Pt (Fm3̄m) / PBEsol / electronic density of states near the Fermi level (within about 0.2 eV) 1.713 states/eV per atom / mean Fermi velocity ⟨v_F⟩ 4.503 10⁵ m/s
cubic LaAlO3 (Pm-3m), +1.2% biaxial strain in the (111) plane / PBEsol / total energy per atom referenced to zero strain 4.184 meV atom⁻¹ / average in-plane stress (tensile positive) 5.418 GPa
Li4SiCO6 (C2) / WC (remark: doubtful: it relaxed to a cell whose proportions differ from the given one's by over 8%) / directionally averaged hole effective mass (harmonic mean) 4.870 mₑ
Pb₂SSe (P4/mmm) / LAK / mean atomic volume 29.7 Å^3/atom
rutile-type ZrO₂ / LDA (remark: doubtful: it includes the strain energy of another functional's geometry) / E_f -3.78 eV atom⁻¹; vs expt.: ZrO2 (monoclinic, P21/c): formation enthalpy -262.3 kcal/mol, or -3.791 eV/atom (298 K)
HfZrSe₄ (C2/m), [010], [001] shear strain component = +2.25% / r2SCAN / calculated lowest direct band-gap energy E_dir 0.431 eV
Nb₄C₃Hf (P6₃/mmc), (0001) biaxial strain, ε = +1.5% / PBEsol / ε_⊥ (normal to the (0001) plane) -0.960 %
BaSrZr2O6 (Pmm2), -1.5% uniaxial strain along [001] / MACE-MPA-0 (machine-learned potential) / mean atomic volume 15.0 Å^3/atom
TaNbCN (Pmm2), +3% [010] uniaxial strain, lateral dimensions fixed / r2SCAN / ⟨d_NN⟩ 2.249 Å / minimum first-shell coordination distance d_min of Nb 2.245 Å / maximum first-shell Nb–neighbour separation r_max 2.284 Å
LuAl₂GaO₆ (R3) / PBE / CBM effective mass 0.36 mₑ
Li2Ti2MnO7 (P21/m) / r2SCAN / total magnetic moment per atom 0.25 μ_B/atom
ScInNb2O8 (P2), +1.5% shear strain between [001] and [010] / MACE-MPA-0 (machine-learned potential) / total energy per atom referenced to zero strain 0.525 meV atom⁻¹ / σ_shear 0.905 GPa